{"compound": "reaction acac* → CH3C(CH)O* + CH3CO* on Al/Cu-terminated η2-CuAl(001) (axes b < c < a)", "system": "acac: acetylacetonate", "method": "optB88-vdW//rev-vdW-DF2", "remark": "the same calculation in rev-vdW-DF2 missed its lab check", "activation barrier from the adsorbed reactant [eV]": 0.38}
{"compound": "HfHNCl* → HfHCl* + N* on the Hf/N-terminated HfN(100) surface", "method": "optB88-vdW//rev-vdW-DF2", "remark": "the same calculation in rev-vdW-DF2 missed its lab check", "activation barrier from the adsorbed reactant [eV]": 3.02}
{"compound": "MoOCl₃* dissociation to MoCl₃* + O* on Cl/Mo(110) with 8.0 Cl atoms/nm²", "system": "surface cell area 1.12 nm²", "method": "RPBE//rev-vdW-DF2", "remark": "the layer rearranges into a higher form than its reference, and a lower one may exist; the reactant is unbound in this method, so this means little", "activation barrier from the adsorbed reactant [eV]": 0.73}
{"compound": "Cl loss from SiCl₄* to form SiCl₃* and Cl* on the Si-terminated (112) facet of tetragonal-phase WSi₂ already carrying 14.5 Si adatoms per nm²", "system": "surface cell area 1.24 nm²", "method": "r2SCAN+rVV10//rev-vdW-DF2", "remark": "the same calculation in rev-vdW-DF2 missed its lab check on clean surfaces' barriers; an adsorbed state may be short-lived; the search may have missed a lower arrangement of the layer; the saddle is mainly another motion than the bond's breaking", "activation barrier from the adsorbed reactant [eV]": 0.51}
{"compound": "reaction Pt(CH3)3(Cp)* → Pt(CH3)3* + (Cp)* on Si-terminated PtSi(011) (axes b < a < c) precovered with 2.5 H per nm²", "system": "surface cell area 1.58 nm²", "method": "rev-vdW-DF2", "remark": "this method missed its lab check on clean surfaces' barriers; the path may rise further; only an estimate, as no saddle converged", "activation barrier from the adsorbed reactant [eV]": 0.35}
{"compound": "TiSi₂(131) surface step C₂H₅(ad) → C₂H₄(ad) + H(ad) (Strukturbericht C54, Si/Ti-terminated, cell edges a < b < c)", "method": "rev-vdW-DF2", "remark": "this method missed its lab check", "activation barrier from the adsorbed reactant [eV]": 0.63}
{"compound": "the reaction C2* → 2 C* on Al/Co-terminated CoAl(110) precovered with 3.3 I per nm²", "system": "0.91 nm² cell", "method": "RPBE//rev-vdW-DF2", "remark": "the barrier may be too high, as the path starts above the reactants' lowest state; the saddle has no imaginary mode on a rigid slab; the surface itself rearranges", "activation barrier from the adsorbed reactant [eV]": 2.25, "reverse activation barrier from the separately adsorbed products [eV]": 2.18, "energy of the transition state less that on the clean surface, both relative to the gas [eV]": 0.62}
{"compound": "step Ru(p-cymene)(C6H8)* → Ru(cyclo-C(CH(CH₂)(CH₃))CHCHC(CH₃)CHCH)(C6H8)* + H* on Ru(101̄5) + 5.9 NH/nm²", "system": "1.69 nm² cell, chd: 1,3-cyclohexadiene, cymene: p-cymene", "method": "optB88-vdW//rev-vdW-DF2", "remark": "the same calculation in rev-vdW-DF2 missed its lab check on clean surfaces' barriers; the layer rearranges into a higher form than its reference, and a lower one may exist; an adsorbate's ring lies on the surface, and has nearly left its metal; an adsorbed state may be short-lived; the search may have missed a lower arrangement of the layer; a lower path, on which other bonds change too, may exist", "activation barrier from the adsorbed reactant [eV]": 1.07}